First-principles data

According to r²SCAN+U, FeLi4TeO6 (space group C2, no. 5) has a field gradient Vzz (Fe) of 17.3 ×10²¹ V/m², a field gradient's asymmetry (Fe) of 0.33, a field gradient Vzz (Te) of -1.16 ×10²¹ V/m² and a field gradient's asymmetry (Te) of 0.28. At the r2SCAN meta-GGA level, Ga2Au4Zr (space group R-3m, no. 166) shows a volume of 18 Å³ per atom. At the r2SCAN meta-GGA level, W2AcLiO8 (space group P-1, no. 2) shows a nearest neighbours (W–O) of 1.75 Å, a nearest neighbours (Li–O) of 1.96 Å and a nearest neighbours (Ac–O) of 2.53 Å. According to r2SCAN meta-GGA, Al4NiCa2Si2 (space group I4/mmm, no. 139) has a states at the Fermi level of 0.32 per eV per atom. According to r2SCAN meta-GGA, Na3B7O12 (space group P-1, no. 2) has an electron mass (at 10° from the normal to the ab plane) of 0.59 m_e, an electron mass (at 12° from [110]) of 0.70 m_e and an electron mass (at 23° from [1−10]) of 0.72 m_e. According to r2SCAN meta-GGA, AlIrLa (space group Pnma, no. 62) has a mean Bader basin volume (La) of 20.9 Å³, a mean Bader basin volume (Ir) of 32.0 Å³ and a mean Bader basin volume (Al) of 10.1 Å³. At the r2SCAN meta-GGA level, ZnCo (space group P4/mmm, no. 123) shows a largest spin moment within a sphere of 1.82 μB. According to r2SCAN meta-GGA, the 193Ir Mössbauer parameters of Ir3ZrB2 (space group P6/mmm, no. 191) has an isomer shift against Ir metal (Ir) of 0.01 mm/s. At the r2SCAN meta-GGA level, NiRuAl2 (space group P4/mmm) shows an elastic constant (C11) of 371 GPa, an elastic constant (C12) of 101 GPa, an elastic constant (C13) of 131 GPa, an elastic constant (C33) of 348 GPa, an elastic constant (C44) of 142 GPa and an elastic constant (C66) of 119 GPa. According to r²SCAN+U shifted to the HSE06 gap, Ge2MoO6 (space group C2/c, no. 15) has a refractive index at 589 nm (at 39° from c) of 1.92, a refractive index at 589 nm (at 19° from a) of 2.13 and a refractive index at 589 nm (along b) of 2.16. At the r²SCAN+rVV10 level, NpOBr4 (space group I4/m, no. 87) shows a calculated least direct gap of 1.12 eV and a calculated band gap with spin-orbit coupling of 0.82 eV. According to r2SCAN meta-GGA, FeMn2Ge5 (space group P-4n2, no. 118) has a mean Bader basin volume (Mn) of 11.4 Å³, a mean Bader basin volume (Fe) of 11.7 Å³ and a mean Bader basin volume (Ge) of 16.3 Å³.